AsGa was studied in HSE06@PBE, where its computed smallest direct gap equals 0.854 eV. When it is measured, the band gap is 1.42 eV (cubic, direct). AgCu2Ni [F-43m] (at 10 GPa) was studied in DFT (PBE), where its volume equals 12.4 Å³/atom.